DFT results

crystal & case & theory & mean Bader charge per atom for 2 Ge atoms lying 2.6 Å from the defect center [e] & q$_{Bader}$(Ge) for one atom 2.7 Å from the defect center [e] & mean Bader charge per atom for 2 Ge atoms lying 3.1 Å from the defect center [e] & q$_{Bader}$(Ge) for one atom 3.2 Å from the defect center [e] & mean Bader charge per atom for 4 Ge atoms lying 3.8 Å from the defect center [e] & q$_{Bader}$(Ge) for one atom 4.0 Å from the defect center [e] \\
\hline
Ge & N–Si complex (NGe–SiGe), at the measured lattice, charge -1 & r2SCAN & 0.47 & -0.11 & -0.07 & 0.00 & -0.01 & -0.01 \\